Computed values

thermal ALD of CuAl2 on Al-terminated θ-CuAl2(001) from [CuI]3, then AlCl3, then H2, doses: 10 Pa for 2 s then 100 Pa for 10 s then 100 Pa for 10 s, with 5 s purges
functional: a mean-field microkinetic model on optB88-vdW//rev-vdW-DF2 (worse than guessing on published processes)
remark: this model missed its lab check; growth from the precursor alone may be false; saturation is unsure, as dense layers rebuild the surface; no growth of CuAl2; that may be false, as this functional puts deposition too far uphill
net growth per cycle (GPC) of Al at 100 °C: 0.00 atoms/nm²
net growth per cycle (GPC) of Cu at 100 °C: 0.050 atoms/nm²

thermal ALD of CoAl on Al/Co-terminated CoAl(110) from Co2(CO)8, then Al(CH3)3, doses: 10 Pa for 2 s then 100 Pa for 10 s, with 5 s purges
functional: a mean-field microkinetic model on r2SCAN+rVV10//rev-vdW-DF2 (worse than guessing on published processes)
remark: this model missed its lab check; growth from the precursor alone may be false; the model has no sink for the precursor's carbon, so any that stays limits growth; the slab's lower magnetic state isn't used; no growth of CoAl, with solid C favoured; that may be false, as this functional puts deposition too far uphill
net growth per cycle (GPC) of Al at 100 °C: 0.00 atoms/nm²
net growth per cycle (GPC) of Co at 100 °C: 0.00 atoms/nm²

thermal ALD of Al3Sc on Al/Sc-terminated Al3Sc(111) from Sc(Me-amd)Cp2, then Al(N(CH3)2)3, then H2, doses: 10 Pa for 2 s then 100 Pa for 10 s then 100 Pa for 10 s, with 5 s purges, Me-amd: N,N'-dimethylacetamidinate
functional: a mean-field microkinetic model on optB88-vdW//rev-vdW-DF2 (worse than guessing on published processes)
remark: this model missed its lab check; the model has no sink for the precursor's carbon, so any that stays limits growth; saturation is unsure, as dense layers rebuild the surface; no growth of Al3Sc, with solid ScN favoured; that may be false, as this functional puts deposition too far uphill
net growth per cycle (GPC) of Al at 100 °C: 0.00 atoms/nm²
net growth per cycle (GPC) of Sc at 100 °C: 0.00 atoms/nm²

thermal ALD of RhAl on Al/Rh-terminated RhAl(110) from RhCp(CO)2, then Al(CH3)3, doses: 10 Pa for 2 s then 100 Pa for 10 s, with 5 s purges
functional: a mean-field microkinetic model on RPBE//rev-vdW-DF2 (worse than guessing on published processes)
remark: this model missed its lab check; the model has no sink for the precursor's carbon, so any that stays limits growth; no growth of RhAl, with solid C favoured; that may be false, as this functional puts deposition too far uphill
net growth per cycle (GPC) of Al at 100 °C: 0.00 atoms/nm²
net growth per cycle (GPC) of Rh at 100 °C: 0.00 atoms/nm²